Computed values

We ran DFT-r2SCAN on NiCdF6 (space group R-3) (+2% uniaxial strain along [0001]) (remark: doubtful) and found that its mh* (harmonic average over directions) is 4.069 m₀.